Within G0W0 with spin-orbit coupling, monoclinic Al2SbAsO8 (P2, monoclinic) is found to have a calculated E_gap of 5.32 eV.
Within r²SCAN+rVV10, KF (P63/mmc) is found to have a calculated E_gap of 6.69 eV. When KF (rocksalt, Fm-3m) is measured, the band gap is 10.9 eV (80 K, direct, Γ15(3/2)-Γ1 interband threshold, optical absorption).